Ir5Ru (space group No. 12), (010) face, 8.1 Å thick layer | PET-OMat-S (machine-learned potential) | specific surface energy: 2.86 J m⁻²
As6GaIn5 (space group No. 8) | PET-OMat-S+D3(BJ) (machine-learned potential) | Voigt–Reuss–Hill shear modulus: 26.24 GPa | Hill-averaged Young's modulus: 68.07 GPa | Poisson's ratio (Voigt–Reuss–Hill average): 0.297 | Vickers hardness (empirical model): 3.962 GPa | polycrystalline longitudinal sound velocity: 4.072 km/s | aggregate shear-wave velocity V_S: 2.188 km/s
Ge2Pd2Sr (space group No. 139) | DFT (r2SCAN) | D(E) averaged from about 0.2 eV below to about 0.2 eV above E_F: 0.522 states/eV per atom
SiTi (space group No. 194) | WC (remark: doubtful) | D(E) averaged from about 0.2 eV below to about 0.2 eV above E_F: 0.522 states/eV per atom
KLiSe (space group No. 129), substitutional Zn impurity at the Li site (Zn_Li), substituted fraction x = 1/16 | DFT (r2SCAN) (remark: doubtful) | M_tot per cell: 1 μB | maximum site-projected spin moment: 0.234 μB
Na3O4V (space group No. 121), (100) face, 7.5 Å thick layer | DFT (LDA) | IP: 5.60 eV
CSn (space group No. 186), neutral Sn vacancy defect (Vac_Sn) (site 2 of 2), Sn-rich environment, 32 atoms per supercell | DFT (r2SCAN) (remark: doubtful: it includes the strain energy of another functional's geometry) | formation energy E_f: 6.15 eV
WTe2, sheet | PBEsol+SOC | electron affinity: 3.58 eV